DFT results

Q: What does optB88-vdW//r²SCAN+rVV10 give for the reaction C8H18O3P* + H2 → OctPO3H2 + H* at a full inhibitor layer of octylphosphonic acid (bound by OctPO3H2 → PC8H18O3* + ½ H2; 5.4 per nm²) on clean W(110) surface (in-plane cell area 1.48 nm²) (remark: r2SCAN+rVV10 missed its lab check on layers' densities and losses)?
A: The activation barrier from the adsorbed state is 1.05 eV, the apparent activation energy relative to the separated reactants is 1.03 eV, the reaction energy to the adsorbed products, relative to the separated reactants is 0.97 eV, the reaction energy from the separated reactants to the separated products is 3.16 eV and the ΔE_des (gaseous product) is 2.19 eV.

Task: estimate the optB88-vdW//r²SCAN+rVV10 result for the reaction C2H5S2* → C2H4 + HS* + S* at a full inhibitor layer of 1,2-ethanedithiol (bound by ethanedithiol → C2H5S2* + ½ H2; 3.4 per nm²) on TiN(100) (clean surface) (in-plane cell area 1.78 nm²) (remark: r2SCAN+rVV10 missed its lab check on layers' densities and losses; other bonds change too; the products may lie far above their lowest places; the reference surface relaxed to a lower form).
Answer: ΔE_rxn (adsorbed products) 0.37 eV

Q: What does transition-state theory on rev-vdW-DF2//r²SCAN+rVV10 give for the reaction C4H7O2* + H2 → nPrCOOH + H* at a full inhibitor layer of butanoic acid (bound by nPrCOOH + OH* → C4H7O2* + H2O; 0.7 per nm²) on methylated amorphous SiO2 (a model of SiOCH), with 2.8 Si-CH3 and 1.4 OH per nm² (1.45 nm² cell, gas at 10 Pa) (remark: r2SCAN+rVV10 missed its lab check on layers' densities and losses; one patch of a glass that a learned potential made; the slab may have a lower form)?
A: The base-10 logarithm of the per-site net rate in s⁻¹ at 150 °C, assuming no competing reactions is -14.9, the base-10 logarithm of the per-site net rate in s⁻¹ at 250 °C, assuming no competing reactions is -11.6, the base-10 logarithm of the per-site net rate in s⁻¹ at 350 °C, assuming no competing reactions is -9.4 and the base-10 logarithm of the per-site net rate in s⁻¹ at 450 °C, assuming no competing reactions is -7.8.

Task: estimate the transition-state theory on HSE06-D3(BJ)//r²SCAN+rVV10 result for the reaction [C2H2N3]* + HfCp(NMe2)3 → NMe2* + [C2H2N3]Hf(C5H5)(NMe2)2* (HfCp(NMe2)3 = (cyclopentadienyl)tris(dimethylamido)hafnium) at a full inhibitor layer of 1,2,4-triazole (bound by triazole + OH* → C2H2N3* + H2O; 4.2 per nm²), less one molecule per cell, on amorphous HfO2 with 6.7 OH per nm² (1.19 nm² cell, gas at 10 Pa) (remark: not checked against measurements; an unconfirmed saddle; one patch of a glass that a learned potential made; the product can fall back, so it assumes a further step that takes 1 s; with estimated vibrations).
Answer: base-10 logarithm of the per-site net rate in s⁻¹ at 150 °C, assuming no competing reactions -11.3, base-10 logarithm of the per-site net rate in s⁻¹ at 250 °C, assuming no competing reactions -12.1 and base-10 logarithm of the per-site net rate in s⁻¹ at 350 °C, assuming no competing reactions -13.2